Computed values

Compound; Space group; Case; Functional; Remark; Result
boron nitride; F-43m, #216; nearest-neighbor Mg_B–Si_B pair, charge +1, spin 1/2, about Cs symmetry, nucleus: B with 4 N at 1.55 to 1.57 Å, 2.7 Å from the atom with the most spin; r2SCAN on HSE06 geometries; -; "¹¹B quadrupolar coupling constant CQ -0.17 MHz; integrated spin magnetization in the atom's Voronoi volume -0.003 electrons"
monolayer GaSe on a polar monolayer of α-In2Se3-type In2Te3; -; 2×2 on √3×√3 cells, rotated by 30°, the polar layer strained to fit, the polar layer's dipole away from GaSe, which lies on its sixfold side; r2SCAN+rVV10; not checked against measurements; "binding energy per area between adjacent layers 12.08 meV/Å²; interlayer distance between facing atomic planes 3.630 Å; V(top vacuum) − V(bottom vacuum) -0.924 V; net electron transfer from the polar layer into GaSe -1.50 ×10¹² cm⁻²"
loss of one H atom from adsorbed CH2CHCCH to the surface, forming CH2CHCC* and H*, on Al-terminated Ni2Al3(10-11); -; -; harmonic transition-state theory on r2SCAN+rVV10//rev-vdW-DF2; the same calculation in rev-vdW-DF2 missed its lab check on barriers; "base-10 logarithm of the forward reaction rate constant in s⁻¹ at 200 °C -2.2; base-10 logarithm of the forward reaction rate constant in s⁻¹ at 300 °C 0.5; base-10 logarithm of the forward reaction rate constant in s⁻¹ at 400 °C 2.5; log10(k_rev/s⁻¹) at 300 °C, per site at unit coverages 2.6; log10 γ at 300 °C, γ = reaction probability per gas-surface collision 0.0"
a-InGaZnO (In:Ga:Zn = 5:1:3); -; O atom (bonded to 2 In and 2 Zn at 2.02 to 2.26 Å), quenched structure 6, no defects; r2SCAN with semicore states; "such values missed their lab check; a learned potential made the glass"; oxygen-17 quadrupolar coupling C_Q 4.09 MHz
gas-phase dissociative electron attachment e⁻ + MoCpH(CO) → MoH(CO)⁻ + Cp; -; -; CCSD(T)//ωB97X-D3(BJ); "not checked against measurements; some of this molecule's thresholds have a large triples correction; a ground state's spin is unsure"; thermodynamic threshold energy at 0 K 3.18 eV
amorphous In-Ga-O with In:Ga = 1:2; -; "O atom (bonded to 1 In and 2 Ga; 3.24 Å from the defect) at an O vacancy (charge 0; the missing O was bonded to 1 In and 2 Ga; nearest metals In at 1.7 Å, Ga at 1.8 Å, Ga at 2.8 Å, Ga at 3.1 Å and In at 3.3 Å)"; HSE06 on r2SCAN geometries; "such values missed their lab check; a learned potential made the glass; includes a lasting rearrangement of the glass"; oxygen-17 quadrupolar coupling C_Q 5.30 MHz
bare TiN(100) slab; -; one impact of a neutral 50 eV Ar atom, incident at 55° from the normal, on a line that passes 1.89 Å from N at the top and 1.72 Å from Ti 0.2 Å below the top, slab at 0 K, depths below the host's highest atom, negative above it; r2SCAN molecular dynamics; one trajectory, not a mean; "kinetic energy carried by the projectile 26.1 fs into the trajectory 46.35 eV; kinetic energy carried by the projectile 30.5 fs into the trajectory 43.57 eV; kinetic energy carried by the projectile 43 fs into the trajectory 25.62 eV; kinetic energy carried by the projectile 60.7 fs into the trajectory 20.24 eV; kinetic energy carried by the projectile 86.8 fs into the trajectory 21.02 eV; kinetic energy carried by the projectile 106.1 fs into the trajectory 21.08 eV"
O at the site of a nitrogen dangling bond with two Ga neighbours and one Al neighbour, near a Si3N4–polar Al0.25Ga0.75N interface; -; Si3N4/Al0.25Ga0.75N interface 2, nitrogen-polar (000-1) orientation of the Al0.25Ga0.75N, 1.1 Å into the Al0.25Ga0.75N; hybrid DFT (HSE06); one site in one model; "net spin magnetic moment in charge state 0 0.00 μB; shortest bond length of the O atom, to Al, charge state 0 1.826 Å; IAO-based partial atomic charge on O at total charge 0 -0.79 e"
diamond cubic silicon; Fd-3m, #227; nearest-neighbor Zn_Si–F_i pair, net spin moment: 1 μB for charge 0, 0 μB for charge -1; hybrid DFT (HSE06); such values missed their lab check; "emission FWHM at 0 K for electron capture in charge state 0 0.16 eV; 0 K emission peak width (FWHM) for capture of a VBM hole by the -1 charge state 0.12 eV"
amorphous In-Zn-O with In:Zn = 5:1; -; O atom (neighbours In at 2.07 Å (which has 5 O), In at 2.08 Å (5 O), In at 2.08 Å (6 O)), quenched sample no. 6, free of defects, convolved with a 1 eV broadening function, energies calibrated on the observed peak of ZnO; LAK with a full core hole on r2SCAN geometries; "such values missed their lab check; a learned potential made the glass"; "photon energy at which the O K-edge absorption cross section first reaches 0.25 Mb 531.28 eV; absorption-weighted mean photon energy ⟨E⟩ at the O K edge from 528 to 548 eV 538.57 eV; photon energy of the 1st of 4 absorption maxima at the oxygen K edge 533.1 eV; hν at the 2nd of 4 O K-edge absorption maxima 537.5 eV; E_peak (O K-edge absorption, peak 3 of 4) 539.9 eV; 4th peak energy in O K-XANES (of 4 peaks) 546.9 eV"
Cl on O's site in amorphous In-Ga-Zn oxide (In:Ga:Zn = 1:4:1); -; at an O site originally bonded to Ga at 1.83 Å, Ga at 1.87 Å, In at 2.25 Å; HSE06 (relaxed in HSE06); "a learned potential made the glass; not checked against measurements; one site in one model"; Fermi level, counted upwards from the conduction band minimum, at which the ion takes two electrons and parts into a neutral O vacancy and a distant ion (charge +1) 0.06 eV
aqueous cleavage of the Si-O bond of Si(OH)3-OB(OH)3⁻ (a cluster model of borosilicate glass) by F⁻ with NH4⁺; -; 3 more waters included explicitly, 1 mol dm⁻³ etchant with its components already associated, proceeds associatively; LC-ωPBE-D3(BJ)/SMD//B3LYP-D4; this method missed its lab check; "largest free energy barrier at 25 °C measured from the reactants or any preceding minimum 54.9 kJ mol⁻¹; log10(k_Eyring/s⁻¹) per bond at 25 °C with 1 mol/L pre-associated etchant 3.2"
a single Mo adatom at an A step (with a square microfacet) of fcc Co(111); -; -; transition-state theory on RPBE; "the same calculation in r2SCAN+rVV10 missed its lab check on barriers; the adatom is metastable, as it's lower once it enters or rearranges the surface; functionals disagree on its spin"; "k_terrace per path for hopping (T = 25 °C) 1.2e+07 s⁻¹; k_terrace per path for hopping (T = 100 °C) 1.5e+08 s⁻¹; k_terrace per path for hopping (T = 250 °C) 2.6e+09 s⁻¹; k_terrace per path for hopping (T = 400 °C) 1.3e+10 s⁻¹"
B at the Σ19 symmetric tilt GB in fcc Cu with boundary plane (331) and tilt axis [1-10]; -; interstitial impurity, 0.9 impurity atoms per nm²; PBEsol + Landauer transport; "the same calculation in r2SCAN missed its lab check on pure metals' clean boundaries; may not be converged"; "added area-specific resistance vs. the undoped boundary 0 fΩ m²; resistance–area product (RA) 0.251 fΩ m²; mean probability of electron backscattering at the interface 22.5 %; Landauer conductance divided by cross-sectional area 0.8965 ×10¹⁵ S/m²"
reactant complex (RC) for the ligand-exchange reaction CoCl2 + SiH2Cl2 → CoHCl + SiHCl3 in the gas phase; -; total spin 3/2; PBE0-D3(BJ)//ωB97X-D3(BJ); not checked against measurements; relative enthalpy ΔH at 298 K (isolated reactants taken as zero) -40.7 kJ mol⁻¹
the transition state of the gas-phase ligand exchange SiHCl3 + SiH4 → SiH2Cl2 + SiH3Cl; -; singlet path; ωB97X-D3(BJ); -; "breaking Si–Cl bond length 2.37 Å; MBO of the breaking Si–Cl bond 0.63; breaking Si–H bond length 1.65 Å; MBO of the breaking Si–H bond 0.43; Si···H separation in the nascent bond 1.58 Å; Mayer bond order of the incipient Si···H bond 0.51"
a shorted capacitor of polar (Pca21) Hf0.5Zr0.5O2 (001) between RuAl(110) electrodes; -; 8 cation planes thick, ordered alloy, CsCl-type RuAl strained to fit the film, abrupt single-domain model, polarization counted from cubic fluorite, with 1/2 N added for each outermost cation at its top interface, polarized toward the top interface; LDA on r2SCAN+rVV10 geometries; the same calculation in HSE06 missed its lab check; "n-type SBH (polarization away from the interface) 1.31 eV; electron Schottky barrier height with polarization pointing toward the interface 1.14 eV; EF − EV at the interface that the polarisation points away from 2.69 eV; Schottky barrier for holes ΦBp (P toward the contact) 2.86 eV"
a Si dangling bond (backed by two O and one Si) near the interface of SiO2 on Si(110); -; 1.4 Å into the amorphous SiO2 from interface 1, total charge 0, reaction: Si-F + H2O → Si-OH + HF; r2SCAN+rVV10 + transition-state theory with a kT/h prefactor; "one path at one site in one model; a route with other bond changes is lower; the products have a lower arrangement; not checked against measurements"; "log10(k_rev/s⁻¹) with zero-point energy correction at 125 °C 4.8; log10(k_rev/s⁻¹) with zero-point energy correction at 400 °C 8.4"
zinc-blende boron arsenide; -; point defect Cr_B, minimum-energy configuration at every charge state; hybrid DFT (HSE06); not checked against measurements; "(+/0) charge transition level above the VBM 0.30 eV; shift per unit pressure of the (+1/0) defect level measured from the valence band edge, ET − EV 1 meV/GPa; d(EC − ET)/dp, +1/0 level -7 meV/GPa"
an O vacancy near the interface of ZrO2/SiO2 on Si(001); -; 0.1 Å into the amorphous ZrO2 from interface 3, the second interface of SiO2 with ZrO2, at a site bonded to 1 Si + 2 Zr, Fermi level at the VBM of Si, against O2 molecules; DFT (r2SCAN); "one site in one model; a lower structure may be missing; not checked against measurements"; formation energy of the defect with charge q = +2 5.75 eV
α-cristobalite SiO2(101) with 4.9 single silanols per nm²; -; "band of the bend of CH bonded to two C and Hf (mixed with the C-C stretch of CH bonded to two C and Hf; the highest in wavenumber of 6 such; 4 modes per cell) at the reacting site after the step O-H* + HfCp2Me2 → O-Hf(C5H5)2Me* + CH4, 1.6 nm² cell"; r2SCAN+rVV10; the product may have lower forms; participation of the named motion in the band 55 %
gas-phase oxidative addition of PH3 to RhCl(CO) to form RhH(PH2)Cl(CO); -; -; transition-state theory with Eckart tunneling on CCSD(T)//ωB97X-D3(BJ); "the same calculation in ωB97M-V missed its lab check on rates; in ωB97M-V at 300 °C it's limited by collisions, so only an upper bound; needs a change of spin, so may be far slower; another path, which needs no crossing of spins, may set the rate; overstated, as the saddle lies below the reactants; may be far slower at low pressure; its basis overbinds saddles with such heavy atoms, so the barrier is probably too low"; "log10 of the high-pressure-limit rate constant (cm³ molecule⁻¹ s⁻¹) for the singlet pathway at 100 °C -9.4; log10 of the high-pressure-limit rate constant (cm³ molecule⁻¹ s⁻¹) for the singlet pathway at 200 °C -9.3; log10 of the high-pressure-limit rate constant (cm³ molecule⁻¹ s⁻¹) for the singlet pathway at 300 °C -9.3; log10 of the high-pressure-limit rate constant (cm³ molecule⁻¹ s⁻¹) for the singlet pathway at 400 °C -9.3"
aqueous-phase scission of the aluminum–arsenic bond in AlCl2(H2O)-AsH2 (a molecular model for AlAs) by H3PO4; -; 3 additional explicit water molecules, 1 M etchant, pathway in which the metal first binds the incoming group; LC-ωPBE-D3(BJ)/SMD//B3LYP-D4; "this method missed its lab check; the change with temperature is unreliable; the metal has fewer neighbors than in many solids, so may react far more easily than its film; the metal may hold too few waters; ωB97M-V's barriers on metals are below measured ones"; "log10 of the per-bond transition state theory rate in s⁻¹ at 80 °C in 1 M etchant 5.3; log10 of the per-bond transition state theory rate in s⁻¹ at 160 °C in 1 M etchant 6.6"
first-order saddle point on the gas-phase ligand-exchange pathway from ReCl5 + BH3 to ReHCl4 + BH2Cl; -; triplet channel, reaction step 1 of 2; ωB97X-V; -; "r(Re–Cl) of the scissile bond 2.24 Å; MBO of the Re–Cl bond that breaks in the reaction 1.04; r(B–H) of the scissile bond 1.20 Å; MBO of the B–H bond that breaks in the reaction 0.90; Re-H internuclear distance for the bond formed in going from reactants to products 2.93 Å; MBO of the Re–H bond that forms in the reaction 0.07"